First-principles data

Within r²SCAN, trigonal Sr₃Cu₂RhO₉ (strontium copper rhodium oxide) (P3̄m1) is found to have a mean atomic volume of 11.7 A^3/atom. monoclinic La₇Ru₄C₉ (lanthanum ruthenium carbide) (C2/m) was studied in r²SCAN, where its formation energy equals -0.37 eV per atom. Within r²SCAN, tetragonal KNaSeO₄ (I4̄) is found to have an absolute value of the nuclear quadrupole coupling constant of sodium of 1.64 MHz, a max. NQR freq. (Na) of 0.820 MHz, an electric field gradient (EFG) Vzz at selenium nuclei of -0.063 ×10²¹ V/m², a quadrupole asymmetry parameter for selenium of 0.00, an electric field gradient (EFG) Vzz at oxygen nuclei of 16.9 ×10²¹ V/m² and a quadrupole asymmetry parameter for oxygen of 0.02. Within r²SCAN, cubic PtSnGe (platinum tin germanide) (F4̄3m) is found to have a N(EF) including spin-orbit coupling of 0.32 per eV per atom. tetragonal intermetallic NiPdAu₂ (P4/mmm) was studied in r²SCAN, where its Im ε_inter at ħω = 3 eV equals 11 and its Im ε_inter at ħω = 5 eV equals 5.1. Within r²SCAN, hexagonal Fe₃Al₂Ge (iron aluminum germanide) (P6₃/mmc) is found to have an absorption cross section per unit volume of a small sphere in water from 400 to 700 nm of 10 μm²/μm³ and an absorption cross section per unit volume of a small sphere in water from 700 to 1350 nm of 4.3 μm²/μm³. Within r²SCAN, La6Mg23S (Fm-3m) is found to have an unscreened Drude ħω_p of 2.05 eV, a lowest volume plasmon energy Ep of 10.68 eV, a LSPR quality factor −ε′/ε″ (λ = 633 nm) of 0.84, a solar absorptance of an opaque sample of 32 %, a visible light transmission (VLT) through a 10 nm film of 27 % and an average interband contribution to Im(ε) in the 800–2500 nm range of 54. Within r2SCAN+rVV10, LaPuH2Cl4 (P-6m2) is found to have a net magnetic moment μ of 0.00 Bohr magnetons per atom.